[r2SCAN+U] Ba2InWO6 (I4/mmm): W 5d electron count per atom (filled states) = 3.2, W 5d-band center vs. VBM (occupied states) = -5.29 eV, O 2p electron count per atom (filled states) = 5.0, O 2p-band center vs. VBM (occupied states) = -4.11 eV
[r²SCAN] La3GaCrS7 (P6_3): Cr 3d electron count per atom (filled states) = 4.8, Cr 3d-band center vs. VBM (occupied states) = -2.49 eV, S 3p electron count per atom (filled states) = 4.7, S 3p-band center vs. VBM (occupied states) = -3.72 eV
[r2SCAN+rVV10] RbK2NaCl4 (Cmcm): Rb 4p electron count per atom (filled states) = 6.0, Rb 4p-band center vs. VBM (occupied states) = -8.62 eV, K 3p electron count per atom (filled states) = 6.0, K 3p-band center vs. VBM (occupied states) = -10.92 eV, Cl 3p electron count per atom (filled states) = 5.8, Cl 3p-band center vs. VBM (occupied states) = -0.67 eV
[r²SCAN] La4MnOSe6 (P6_3mc): O 2p electron count per atom (filled states) = 4.7, O 2p-band center vs. VBM (occupied states) = -3.82 eV, Se 4p electron count per atom (filled states) = 4.7, Se 4p-band center vs. VBM (occupied states) = -2.06 eV
[r²SCAN] RhSnSbO6 (P42nm): Sb 5s electron count per atom (filled states) = 0.7, Sb 5s-band center vs. VBM (occupied states) = -9.59 eV, Sb 5p electron count per atom (filled states) = 1.1, Sb 5p-band center vs. VBM (occupied states) = -6.24 eV, O 2p electron count per atom (filled states) = 5.0, O 2p-band center vs. VBM (occupied states) = -4.23 eV
[r2SCAN+rVV10] K2GeSe3 (P-1): K 3p electron count per atom (filled states) = 6.0, K 3p-band center vs. VBM (occupied states) = -13.01 eV, Ge 4s electron count per atom (filled states) = 1.3, Ge 4s-band center vs. VBM (occupied states) = -9.08 eV, Ge 4p electron count per atom (filled states) = 2.3, Se 4p electron count per atom (filled states) = 4.8
[r²SCAN] Ba3Au3In8 (Immm): Ba 5p electron count per atom (filled states) = 6.0, band center ε_5p − EF of occupied Ba states = -13.99 eV, Au 5d electron count per atom (filled states) = 9.7, band center ε_5d − EF of occupied Au states = -4.81 eV, In 5s electron count per atom (filled states) = 1.3, band center ε_5s − EF of occupied In states = -5.60 eV
[r²SCAN] Li2Ag2MgF6 (C2/m): Ag 4d electron count per atom (filled states) = 9.9, Ag 4d-band center vs. VBM (occupied states) = -0.99 eV, F 2p electron count per atom (filled states) = 5.8, F 2p-band center vs. VBM (occupied states) = -3.33 eV